DFT results

| Compound | Symmetry | System | Theory | Remark | Result |
|---|---|---|---|---|---|
| Ir(111) (clean surface) | - | surface Ir atom (bonded to 9 Ir, and to I of the adsorbate; level with the adsorbate-free surface's top heavy atom; one of 6 alike) beside reacted SiH2I2 (split into SiH (on Ir), H (on Ir) and 2 × I (on Ir)), areal coverage of 0.98 per square nanometer | r²SCAN+rVV10 | other products may be lower | shortest bond length Ir-Ir 2.65 Å; longest bond length Ir-Ir 2.77 Å; bond length Ir-I (to the adsorbate) 2.70 Å |
| perovskite-phase PbTiO$_3$ | - | P4mm phase, (001) film, biaxial strain of -2%, a ≤ b in pseudocubic notation | LDA | the same calculation in PBEsol on the r2SCAN+rVV10 structure missed its lab check | optical permittivity along a 7.61; optical permittivity along b 7.61; optical permittivity along c 7.02 |
| isolated neutral Rh–Re atom pair | - | lowest state found, E(AB) − E(A) − E(B) | scalar-relativistic Hartree-Fock | not checked against measurements; lacks spin-orbit coupling, which matters here | interaction energy (1.1 Å apart) 144.3 eV; interaction energy (1.2 Å apart) 88.99 eV; interaction energy (1.3 Å apart) 54.99 eV; interaction energy (1.4 Å apart) 34.15 eV; interaction energy (1.5 Å apart) 21.63 eV; interaction energy (1.6 Å apart) 14.28 eV |
| bare TiN(100) | - | reaction MoOCl4 → MoOCl3* + Cl* at a full inhibitor layer of butanal (bound by butanal → C4H7O* + ½ H2; 5.6 per nm²), less one molecule per cell,, 1.78 nm² cell, gas at 10 Pa | transition-state theory on r²SCAN+rVV10 | not checked against measurements; from a constrained structure, not a true saddle; its electronic state is in doubt; other bonds change too; the adsorbed precursor is ionized, so this holds only at about one per cell; with estimated vibrations | log10 of the net rate per site in s⁻¹, ignoring competing reactions (250 °C) 4.2; log10 of the net rate per site in s⁻¹, ignoring competing reactions (400 °C) 4.1; log10 of the net rate per site in s⁻¹, ignoring competing reactions (550 °C) 3.6 |
| SiGe (F-43m) at a substitutional P doping level of 2.2×10²⁰ cm⁻³ (Si-site dopant fraction x = 0.926%) | - | ordered alloy, periodically repeated neutral dopants, lattice constants fixed at the undoped r2SCAN values, no SOC | LAK on r²SCAN geometries | not checked against measurements | energy of the conduction valley at L relative to the band edge (undoped host) 0.451 eV |
| amorphous Si$_3$N$_4$ surface with 4.3 NH$_2$ nm⁻² and 4.3 NH nm⁻² | - | reaction [C4H7O]H* + RuO4 → [C4H7O]ORuO2(OH)* at a full inhibitor layer of butanal (bound by butanal → C4H8O*; 0.9 per nm²), 1.16 nm² surface unit cell, gas-phase pressure of 10 Pa | transition-state theory on optB88-vdW//r²SCAN+rVV10 | not checked against measurements; its edge-sharing tetrahedra may be unusually reactive; one patch of a glass that a learned potential made; the slab has a lower form; with estimated vibrations | log10 of the net rate per site in s⁻¹, ignoring competing reactions (150 °C) 4.2; log10 of the net rate per site in s⁻¹, ignoring competing reactions (250 °C) 3.8; log10 of the net rate per site in s⁻¹, ignoring competing reactions (350 °C) 3.1 |
| tetragonal (P42/nmc) HfO2 with Gd on 12.5% of the cation sites and compensating vacancies on 3.12% of the O sites | - | clamped to the polar phase's (111) plane at -2% biaxial strain, in its own lowest orientation, one quasi-random Hf28Gd4O62 cell | GGA-PBEsol | not checked against measurements; the tetragonal cell is distorted, and is tetragonal only on average | shortest edge of the pseudocubic cell 5.097 Å; middle edge of the pseudocubic cell 5.101 Å; longest edge of the pseudocubic cell 5.105 Å |
| InAs (F-43m) at a substitutional Si doping level of 2.8×10²⁰ cm⁻³ (In-site dopant fraction x = 1.56%) | - | periodic doping with neutral atoms, cell held at the pristine r2SCAN+rVV10 size and shape | r²SCAN | the same calculation in HSE06 missed its lab check | change from spin-orbit coupling in the optical effective mass (undoped host with as many electrons in rigid bands) 0.0 % |
| m-HfO$_2$ | - | vacancy–In complex (VO–InHf), charge -1, on the O site with 3 Hf at 2.04 to 2.14 Å, atom: O with 2 Hf at 2.01 to 2.09 Å and 1 In at 2.18 Å, 2.2 Å from the defect | r²SCAN | - | Bader charge of O (ground state) -1.28 e; change in the Bader charge of O (from the perfect crystal) 0.01 e |
| ZrO$_2$ | P4$_2$/nmc | tetragonal structure, in shear on (010) along [100], other stresses relaxed | GGA-PBEsol | past the first instability in r2SCAN | true shear stress (at 10.5% shear strain) 16.3 GPa; true shear stress (at 14% shear strain) 20.4 GPa; true shear stress (at 17.5% shear strain) 23.4 GPa; true shear stress (at 19.8% shear strain) 24.1 GPa; true shear stress (at 21% shear strain) 24.1 GPa; true shear stress (at 21.9% shear strain) 23.5 GPa |
| the reaction CHCHCHCHC* → CHCHCHC* + CH* on Ru(0001) | - | - | rev-vdW-DF2 | this method missed its lab check | activation barrier from the adsorbed reactant 1.15 eV |
| surface reaction CHC_ads → CH_ads + C$_{ads}$ over Co(0001) | - | - | rev-vdW-DF2 | not checked against measurements | reaction energy (each species adsorbed separately) 0.49 eV |